Computed values

* Nb2Ru5AlSi2 [P4/mbm, No. 127]: r²SCAN absorption of a small sphere in water (400 to 700 nm) 9.0 μm²/μm³, absorption of a small sphere in water (700 to 1350 nm) 3.3 μm²/μm³
* La2ScP3 [P-3m1, No. 164]: r²SCAN absorption of a small sphere in water (400 to 700 nm) 11 μm²/μm³, absorption of a small sphere in water (700 to 1350 nm) 4.5 μm²/μm³
* Zr2PTe [R3m, No. 160]: r²SCAN absorption of a small sphere in water (400 to 700 nm) 17 μm²/μm³, absorption of a small sphere in water (700 to 1350 nm) 7.7 μm²/μm³
* BaSn2Sb2 [I4/mmm, No. 139]: r2SCAN+rVV10 absorption of a small sphere in water (400 to 700 nm) 12 μm²/μm³, absorption of a small sphere in water (700 to 1350 nm) 4.3 μm²/μm³
* TaWNi6 [Pmm2, No. 25]: r²SCAN absorption of a small sphere in water (400 to 700 nm) 7.9 μm²/μm³, absorption of a small sphere in water (700 to 1350 nm) 3.1 μm²/μm³
* La3YAl8 [R3m]: r²SCAN absorption of a small sphere in water (400 to 700 nm) 13 μm²/μm³, absorption of a small sphere in water (700 to 1350 nm) 3.8 μm²/μm³
* Ba4Au3Br [Cmmm, No. 65]: r²SCAN absorption of a small sphere in water (400 to 700 nm) 39 μm²/μm³, absorption of a small sphere in water (700 to 1350 nm) 9.7 μm²/μm³
* BaCaMg2Au4 [R-3m, No. 166]: r²SCAN absorption of a small sphere in water (400 to 700 nm) 32 μm²/μm³, absorption of a small sphere in water (700 to 1350 nm) 6.0 μm²/μm³
* Ni4Zn3Sn [I4/mmm, No. 139]: r²SCAN absorption of a small sphere in water (400 to 700 nm) 24 μm²/μm³, absorption of a small sphere in water (700 to 1350 nm) 7.1 μm²/μm³
* Hf5Ir3 [P63/mcm, No. 193]: r²SCAN absorption of a small sphere in water (400 to 700 nm) 12 μm²/μm³, absorption of a small sphere in water (700 to 1350 nm) 4.4 μm²/μm³
* TiVSb [I4/mmm, No. 139]: r²SCAN absorption of a small sphere in water (400 to 700 nm) 16 μm²/μm³, absorption of a small sphere in water (700 to 1350 nm) 5.3 μm²/μm³
* Sr2MgSbO6 [Fm-3m, No. 225]: r²SCAN absorption of a small sphere in water (400 to 700 nm) 1.1 μm²/μm³, absorption of a small sphere in water (700 to 1350 nm) 19 μm²/μm³